Calculated properties

Within HSE06 on r2SCAN geometries, an In atom (bonded to 5 O and 1 H; to 5 O without the defect; 2.02 Å from the defect) at an O vacancy with one H 2.4 Å away (charge -1; as H on metal; the missing O was bonded to 1 In, 1 Ga and 2 Zn; the metals nearest to the vacant site are In at 1.7 Å, In at 1.9 Å, Ga at 2.5 Å, In at 2.5 Å and In at 3.4 Å) in amorphous In-Ga-Zn oxide (In:Ga:Zn = 3:2:1) (remark: such values missed their lab check, which had only other elements; a learned potential made the glass; it may ionize in a larger cell; metals trap two of the electrons, and in HSE06 such forms are almost never as stable as charge +1; the sign means little, as η is near 1) is found to have a QCC C_Q for In-115 of 227 MHz.

Within HSE06 ΔSCF on r2SCAN+rVV10 geometries, a surface F atom (bonded to Ga, and to Hf of the adsorbate; 0.2 Å above the adsorbate-free surface's top heavy atom; one of 2 alike) beside reacted Hf(NMe2)4 (turned into C8H25HfN4 (with H from the slab, on F)) on GaN(10-10), with one F on each top Ga and one H on each top N (coverage = 1.01/nm2) (remark: its lab check passed, but had no case like this; other products may be lower) is found to have a F 1s BE (vs. E_vac of the adsorbate-free surface, one-point calibration to experiment) of 691.87 eV.

the protonolysis reaction Ta(CH₃)₃Cl₂(g) + N₂H₄(g) → Ta(NH₂NH)(CH₃)₂Cl₂(g) + CH₄(g) was studied in CCSD(T)//ωB97X-D3(BJ) (remark: the same calculation in ωB97M-V missed its lab check on activation energies; its basis overbinds saddles with such heavy atoms, so the barrier is probably too low), where its enthalpy barrier at 298 K with respect to the free reactants on the singlet potential energy surface equals 7.5 kJ/mol.

Within r2SCAN, rhenium at the magnesium position in cubic MgO (Fm-3m, No. 225) (spin magnetic moments of 1 and 0 μB in charge states 0 and -1, respectively) is found to have a ΔQ in the one-dimensional configuration coordinate diagram (0/-1) of 1.12 amu^½ Å and a peak atomic displacement for the 0/-1 charge-state pair of 0.09 Å.

An In atom (bonded to 5 O; 2.72 Å from the defect) at interstitial H (charge +1; as a hydroxyl; nearest metals In at 2.6 Å, Ga at 2.6 Å, In at 2.7 Å, In at 3.1 Å and In at 3.2 Å) in amorphous In-Ga-Zn oxide (In:Ga:Zn = 2:1:3) was studied in HSE06 on r2SCAN geometries (remark: such values missed their lab check, which had only other elements; a learned potential made the glass; includes a lasting rearrangement of the glass), where its QCC C_Q for In-115 equals -158 MHz.

Within rev-vdW-DF2, the dissociation step *CHCCHCHO → *CCHCHO + *CH on the (111) facet of Pt (remark: the saddle has no imaginary mode on a rigid slab) is found to have a breaking C–C bond length in the transition state of 1.90 Å, a Q_ads^TS (Bader, net) of -0.45 e and a ZPE(TS) − ZPE(reactant state) of -0.05 eV.

Within PBE0-D3(BJ)/SMD//B3LYP-D4, aqueous-phase hydrolysis of the B–N linkage in the cluster B(NH₂)₂-NHB(NH₂)₂ modelling boron nitride (pure water, 3 explicit water molecules added, via the associative pathway) (remark: this method missed its lab check) is found to have a Gibbs energy change ΔG for forming the prereaction complex from the separated reactants at 25 °C of 7.4 kJ/mol, a G_rel of the 1st TS (forming B–O bond, 25 °C, zero at separated reactants) of 90.4 kJ/mol, a relative Gibbs energy of intermediate 1 (adduct, 25 °C, separated reactants = 0) of 11.4 kJ/mol, a second-intermediate free energy referenced to the free reactants (adduct, 25 °C) of 38.9 kJ/mol, a Gibbs energy of the third reaction intermediate (adduct) minus the summed Gibbs energies of the individual reactants at 25 °C of 32.7 kJ/mol and a free energy of the B–N bond-breaking transition state TS4 relative to the isolated reactants at 25 °C of 34.4 kJ/mol.

Within optB88-vdW//rev-vdW-DF2, the reaction acac* → CH3C(CH)O* + CH3CO* on Al-terminated NiAl(100) (acac: acetylacetonate) (remark: the same calculation in rev-vdW-DF2 missed its lab check; the barrier may be too low, as DFT didn't follow the whole path) is found to have an Ea from the adsorbed reactant of 0.43 eV.